First-principles data

Compound & Symmetry & System & Method & Remark & Result \\
\hline
Ti2CN & I41/amd & Hf on Ti's site, an ordered alloy & RPBE on r²SCAN geometries & not checked against measurements & Hf impurity formation energy, referenced to bulk Hf and bulk Ti 0.27 eV \\
H_i close to the Ge(001)–HfO2 boundary & - & 3.9 Å into the Ge from interface 1, the upper (001) face of Ge against HfO2, bonded to 1 Ge at charge +1, bonded to 1 Ge at charge -1, Fermi level at the VBM of Ge, against H2 molecules & DFT-r2SCAN & one site in one model; not checked against measurements & E^f (q = 0) 1.40 eV \\
the reaction 13/3 Al(CH3CH(CH2)CH3)3(g) + [RuCl2(CO)3]2(g) → Ru2Al3(s) + 4/3 AlCl3(g) + 13 CH3C(CH2)CH3(g) + 6 CO(g) + 13/2 H2(g) & - & - & optB88-vdW//rev-vdW-DF2 & this method missed its lab check, putting depositions too far uphill & reaction energy (electronic) 8.36 eV; reaction free energy ΔG(T = 200 °C, pi = 1 bar for each gas) -8.96 eV; reaction free energy ΔG(T = 300 °C, pi = 1 bar for each gas) -12.09 eV; reaction free energy ΔG(T = 400 °C, pi = 1 bar for each gas) -15.21 eV \\
wurtzite ZnO(10-10), initially bare, with O replaced by 2 Cl at 4.5 per nm² & - & recoil ejection of ZnCl from the surface, kick away from the surface along its normal, on ZnCl as a whole incl. bridging ligands, 1 Zn-O, 2 Zn-Cl and 1 Cl-Zn anchoring bonds, Zn 1.23 Å below the topmost atom, 1.34 nm² cell, 0 K & RPBE on r²SCAN geometries & not checked against measurements & frozen-fragment dissociation energy for loss of neutral ZnCl 4.75 eV \\
freestanding anatase (I41/amd) TiO2 (101) slab with 6 cation layers & - & p(2×1), clean surfaces, 2 substitutional Sc at Ti sites with 1 O vacancy per 39 Å² cell, dopants in the surface cation layer & LDA on r²SCAN+rVV10 geometries & not checked against measurements & solution energy (taking up bixbyite Sc2O3 and giving off rutile TiO2) 0.823 eV per Sc; doping-induced shift of the dopant-side vacuum level relative to the far-side vacuum level -0.63 eV \\
OH adsorbed on Si-terminated Mo3Si(110) precovered with 17.7 Si per nm² & - & 1.35 nm² cell & rev-vdW-DF2 & this method missed its lab check on clean surfaces; the search may have missed a lower arrangement of the layer & E_form using H2O gas and H2 gas as references -1.11 eV; ΔΔE_ads vs. clean surface (positive = weaker binding) -0.32 eV \\
the gas-phase addition CrO2Cl2 + SiH2Cl2 → CrO(SiH2ClO)Cl3 & - & - & PW6B95-D3(BJ)//ωB97X-D3(BJ) & not checked against measurements & ΔH_rxn at 298 K 62.2 kJ/mol \\
HfF4(100) slab & - & reaction Hf* + 4 F* + 4 H2O(g) → Hf vacancy + Hf(OH)4(g) + 4 HF(g) at a top Hf atom (originally bonded to 6 F), A = 1.52 nm² per surface cell & RPBE//r²SCAN+rVV10 & r2SCAN+rVV10 missed its lab check on which materials etch & overall reaction energy, normalized per atom removed 3.19 eV \\
ordered Hf0.5Zr0.5O2 & No. 7 & nearest-neighbor Ta(Hf)–O(i) pair, ordered alloy, ground-state structure in each charge state & DD-r²SCAN & the supercell may bias an open shell's anisotropy; not checked against measurements & algebraically smallest eigenvalue of Pij, the elastic dipole tensor, in the -2 charge state with EF at the valence-band edge (positive if the crystal expands) 0.8 eV; middle eigenvalue of the elastic dipole tensor, charge state -2, EF at the valence band maximum (positive for lattice expansion) 5.1 eV; maximum principal elastic dipole, charge -2, EF − E_VBM = 0 (positive for expansion) 18.3 eV \\
wurtzite AlN co-doped with Mg (4.17% of cation sites) and Ge (4.17% of cation sites) & - & stress-free, single Al44Mg2Ge2N48 special quasirandom structure, lowest-barrier path found without constraints for polarization reversal in 48 formula units & r²SCAN+rVV10 & not checked against measurements & ΔEsw (switching barrier) 91.2 meV per formula unit \\
vacant O site with 2 neighboring Hf exchanged for 2 La near the boundary between an amorphous HfO2 film and the underlying amorphous InGaZnO4 & - & a-HfO2 side of interface 1, d = 5.7 Å & DFT-r2SCAN & one site in one model; shallow levels aren't counted & thermodynamically stable charge state with EF at the valence band maximum of amorphous InGaZnO4 2 e; q at EF = E_CBM of amorphous InGaZnO4 0.00 e \\
4H-SiC(0001) surface with each topmost Si atom terminated by one OH group & - & band of the Si-O stretch of OH bonded to Si (the higher in wavenumber of 2 such; one mode per cell), A_cell = 1.0 nm² & r²SCAN+rVV10 & an idealized termination & mean bond distance of the stretching bonds 1.654 Å; bond-projected interatomic force constant in Cartesian coordinates 23.5 eV/Å² \\
clean Ge(001)-(2×1) & - & reaction SbH3(g) → SbH2* + H* (dissociative adsorption; SbH2 goes to the Ge atom and H to the Sn atom) at the two atoms of one dimer (bare Ge and bare Sn), lateral cell area of 2.56 nm² & transition-state theory on HSE06-D3(BJ)//r²SCAN+rVV10 & r2SCAN+rVV10 missed its lab check on barriers; a barrierless path may exist; a lower path may exist & log10 of the gas-surface reaction rate in s⁻¹ per free site at a reactant gas pressure of 1 Torr and 300 °C 3.3; log10 of the gas-surface reaction rate in s⁻¹ per free site at a reactant gas pressure of 1 Torr and 400 °C 3.2; log10 of the gas-surface reaction rate in s⁻¹ per free site at a reactant gas pressure of 1 Torr and 500 °C 3.1; log10(k/s⁻¹) from the adsorbed state at 300 °C 5.1; log10(k/s⁻¹) from the adsorbed state at 400 °C 6.2; log10(k/s⁻¹) from the adsorbed state at 500 °C 7.0 \\
interstitial Fe near the interface of Si4O5N2 on Si(001) & - & 0.2 Å into the Si from interface 2, bonded to 1 N + 4 Si at charge +2, bonded to 1 N + 5 Si at charge -1 & DFT-HSE06 & one site in one model; one charge is only metastable; includes rebonding & energy level above the valence band of silicon for a vertical change of charge state from 0 to +1 0.77 eV; relaxation energy after the vertical transition from charge 0 to +1 0.38 eV; ΔQ between the relaxed geometries of charge states +1 and 0 5.0 amu^½ Å \\
α-cristobalite SiO2(101) with 4.9 single silanols per nm² & - & band of the Si-O stretch of OH bonded to Si (mixed with the motion of the slab's own bonds; bend of OH bonded to Si; 7 modes per cell) at the reacting site before the step Hf-O-H* + ZrCl4 → Hf-O-ZrCl3* + HCl (earlier: HfCl4 binds at O-H and loses Cl as HCl, then H2O replaces the grafted group's Cl with OH, releasing HCl (three times)), 1.6 nm² cell & DFT-PBEsol & - & mean bond distance of the stretching bonds 1.629 Å \\
amorphous phase of In-Ga-Zn-O with 3:2:1 cation stoichiometry & - & Zn atom (bonded to 4 O at 1.89 to 2.05 Å), non-defective cell, melt-quench realization 8 & DFT-r2SCAN & such values missed their lab check; a learned potential made the glass & ⁶⁷Zn quadrupolar coupling constant C_Q -23.0 MHz; ηQ 0.42 \\
ZnInGaO4 & No. 160 & Er(Ga) center, ordered model, charge q = 0, n_def = 1×10²⁰ cm⁻³ & r²SCAN + T-matrix and Boltzmann transport & this method missed its lab check; the real, disordered material conducts heat much less well & average phonon-defect scattering rate at 2 THz due to force-constant changes only 2.6 ns⁻¹ \\
single Rh adatom at a square-microfacet (A-type) step on the Re(0001) surface & - & - & RPBE & the same calculation in r2SCAN+rVV10 missed its lab check on metal adatoms & ΔE_ads at the bottom of the step, from the free atom (negative for exothermic adsorption) -6.043 eV \\
clean Ge(001)-(2×1) surface & - & band of the rock of PH2 bonded to Ge (one mode per cell) at the reacting site after the step PH3(g) → PH2* + H* (at the two atoms of one dimer (bare Ge and bare Ge)), A_cell = 2.6 nm² & rev-vdW-DF2 & not checked against measurements; the product may have lower forms & infrared band strength per cell for out-of-plane polarisation 1.5 km/mol \\
Zn4 cluster adsorbed on monolayer MoTe2 & - & unreacted adsorbed state & rev-vdW-DF2 & the same calculation in r2SCAN+rVV10 missed its lab check & energy difference between heaped or upright and flat-lying structures (former minus latter) 0.05 eV \\
atomic N on MeCp-precovered (1.9 nm⁻²) Rh(111) & - & lateral cell area: 1.57 nm² & rev-vdW-DF2 & - & minimum bond length from adsorbed-species nitrogen to surface rhodium 1.90 Å \\
SiH2I2* → SiH2I* + I* on Co-precovered Co/Si-terminated CoSi(100) (20.5 Co/nm²) & - & lateral cell area: 1.17 nm² & RPBE//rev-vdW-DF2 & an adsorbed state may be short-lived; further bonds break past the saddle & Ea of the reverse step, with the products adsorbed apart as the reference 2.56 eV \\
wurtzite-phase Al0.67Sc0.33N(0001) layer between two molybdenum (110) contacts held at the same potential & - & 8 cation planes thick, ordered alloy with zigzag chains of the rarer cation, bcc Mo strained to fit the film, single domain, with In in place of all the outermost cations at its top interface, at the top electrode & PBEsol on r²SCAN+rVV10 geometries & the same calculation in r2SCAN+rVV10 missed its lab check; an interface reacted; includes any change in the interface's bonding & n-type SBH difference between polarization states (away from minus toward the electrode) 0.32 eV \\
interstitial F in amorphous In-Ga-Zn oxide (In:Ga:Zn = 1:4:1) & - & at a site where it rests at charge -1 as a fluoride ion, with F bonded to Ga at 1.88 Å, In at 2.18 Å, Fermi level at the conduction band minimum, against ½F2 & DD-PBE0 & a learned potential made the glass; not checked against measurements; one site in one model & defect formation energy E^f[X^q] for q = -1 -4.38 eV \\
wurtzite GaN & - & nearest-neighbor Cd(Ga)–V(N) pair, charge +1, spin 1/2, about Cs symmetry, nucleus: Cd with 3 N at 2.17 to 2.18 Å, part of the defect and with the most spin & r²SCAN on HSE06 geometries & this charge is never the stable one; the isotropic part lacks core polarization & ¹¹¹Cd isotropic hyperfine coupling constant -314 MHz; b(¹¹¹Cd) [A∥ = a + 2b] -54.0 MHz \\
second transition state in the aqueous oxidation of the Si-Si bond of Si(OH)-Si at a corner of a ten-atom cage cut from silicon and capped with H, as on a (111) face (a cluster model of silicon) by H2O2 with HF & - & 3 further explicit waters, etchant at 1 mol/L, its parts already together, multistep oxidation; at this point: Si-O forms, Si-Si breaks, O-O breaks and 3 H transfers & ωB97M-V/SMD//B3LYP-D4 & - & Wiberg bond order (WBO) of the silicon–silicon bond to the leaving group 0.66; net atomic charge of the silicon centre from intrinsic atomic orbitals 0.71 e; IAO partial charge of the leaving silicon atom 0.14 e \\
amorphous Al2O3 (bare surface) & - & one impact of a neutral 15 eV Ar atom, incident at 90° to the surface plane, undeflected path 0.79 Å from O and 0.88 Å from Al, respectively 0.6 and 1.2 Å beneath the highest host atom, depth positive below that atom, target temperature 0 K & r²SCAN molecular dynamics & the total energy wasn't well conserved; one trajectory, not a mean; a learned potential made the glass & slab kinetic energy at 70.8 fs 6.92 eV; slab kinetic energy at 93.1 fs 6.79 eV; slab kinetic energy at 117.1 fs 6.18 eV; slab kinetic energy at 159.1 fs 5.25 eV; slab kinetic energy at 537.1 fs 1.80 eV \\
Cu(P(CH3)3)Cp adsorbed on Al-terminated θ-CuAl2(001) precovered with 15.9 Al per nm² & - & 1.83 nm² cell & rev-vdW-DF2 & - & minimum bond length from adsorbed-species copper to surface aluminum 2.39 Å; minimum bond length from adsorbed-species carbon to surface aluminum 2.23 Å; Cu–P bond distance in the adsorbate 2.32 Å; longest intra-adsorbate C-P bond length 1.84 Å; maximum C-C bond length within the adsorbate 1.46 Å; Cu–C bond distance in the adsorbate 2.24 Å \\
the gas-phase protolysis Ta(CH3)3Cl2 + CH3OH → Ta(CH3O)(CH3)3Cl + HCl & - & - & PW6B95-D3(BJ)//ωB97X-D3(BJ) & the same calculation in ωB97M-V missed its lab check on activation energies & singlet TS enthalpy relative to isolated reactants (T = 298 K) 20.4 kJ/mol \\
a 2-atom Re cluster on Ti(0001) & - & lowest form found, unreacted with the surface & r²SCAN+rVV10 & this method missed its lab check; the slab's magnetism may be an artefact & energy per atom to break the cluster up completely into isolated adatoms on the surface 0.22 eV; E_detach (one atom to an isolated adatom) 0.43 eV; energy per metal atom referenced to the bulk phase of the metal 1.53 eV; per-atom atomisation energy of the adsorbed cluster into gas-phase atoms, leaving the clean slab 6.43 eV \\
ZrSSe stacked AbC BaC on a HfSe2 layer, its Se side down and S side up (Se-Zr-S) & - & sites labeled bottom to top, uppercase for anions and lowercase for cations, strained to the same lattice parameter & HSE06-D3(BJ) on r²SCAN+rVV10 geometries & not checked against measurements & electrostatic potential offset between vacuum plateaus (top minus bottom) -14.2 mV \\
bond scission in SiH3N(CH3)2* to give N(CH3)2* and SiH3* on Si-terminated CoSi2(111) with a pre-existing Cl adlayer of 9.0 atoms per nm² & - & lateral cell area: 1.12 nm² & harmonic transition-state theory on r²SCAN+rVV10//rev-vdW-DF2 & the same calculation in rev-vdW-DF2 missed its lab check on clean surfaces' barriers; the surface itself rearranges; the layer rearranges into a higher form than its reference, and a lower one may exist; may include a further rebuilding of the surface; a lower path may have been missed; no saddle, and the path may rise further; may be too fast, as any rise to the separated fragments isn't counted & 200 °C forward rate constant, log10(k/s⁻¹) -17.4; 300 °C forward rate constant, log10(k/s⁻¹) -12.0; 400 °C forward rate constant, log10(k/s⁻¹) -8.3; log10(sr) at 300 °C, with sr the reactive sticking coefficient without blocking by the layer -24.8 \\